First-principles data

## Hf_W substitutional defect in amorphous W50Si20N30, averaged over sites
RPBE on r²SCAN geometries results
remark: not checked against measurements; a learned potential made the glass; some hops end in hardly any well; sites were chosen for an easy hop of the host's atom
activation barrier for a jump into an adjacent vacant W site: 0.79 eV

## Hf_W substitutional defect in amorphous W64B20N16, averaged over sites
r²SCAN results
remark: not checked against measurements; a learned potential made the glass; some hops end in hardly any well; only 2 sites gave a value; sites were chosen for an easy hop of the host's atom
activation barrier for a jump into an adjacent vacant W site: 0.74 eV

## In on W's site in amorphous Ru46W28N26, mean over sites
r²SCAN results
remark: not checked against measurements; a learned potential made the glass; some hops end in hardly any well; only 2 sites gave a value; sites were chosen for an easy hop of the host's atom
activation barrier for a jump into an adjacent vacant W site: 1.73 eV